First-principles data

Pbcn Mo2C(010) on F-43m InP(110) | r2SCAN+rVV10 | d_min (film–substrate) 1.84 angstrom | interface dipole potential -0.18 eV